Simulation summary

compound & symmetry & functional & remark & theoretical bandgap [eV] & experiment \\
\hline
cubic C$_2$O$_6$Ti & Pa$\bar{3}$ & DD-r2SCANH & - & 4.94 & - \\
triclinic Ba$_3$O$_6$Sb$_2$ & P$\bar{1}$ & HSE06 & - & 3.87 & - \\
triclinic ordered Ge$_{0.3125}$Si$_{0.6875}$ & P1 & r2SCANh & - & 1.14 & - \\
orthorhombic Ba$_2$GaSe$_5$Tm & Cmc2$_1$ & HSE06 & 4f levels left out & 1.95 & - \\
Sc2GaS & Cmcm & HSE06 & - & 0.00 & - \\
monoclinic ordered In$_{0.5}$GaAl$_{0.5}$O$_3$ & P2$_1$/m & HSE06 & - & 3.99 & - \\
Ag2SiO3 & P212121 & DD-RSH-CAM with spin-orbit coupling & - & 3.11 & - \\
hexagonal BO$_3$RbSr & P6$_3$/mmc & HSE06 & - & 4.84 & - \\
triclinic Ca$_{16}$CoO$_{32}$Si$_7$ & P1 & HSE06 & - & 3.18 & - \\
orthorhombic AlNO$_2$Zn$_2$ & Pca2$_1$ & r²SCAN & - & 2.10 & - \\
monoclinic IrS$_4$ & P2$_1$/c & HSE06 & - & 0.00 & - \\
orthorhombic ordered Ga$_{0.2}$Al$_{0.8}$Sb & Imm2 & DD-r2SCANH with spin-orbit coupling & - & 1.46 & Ga0.2Al0.8Sb (alloy, F-43m): band gap 1.49 eV (300 K, cast ingot, p-type 8.6e17 to 2.8e18 cm-3, optical) \\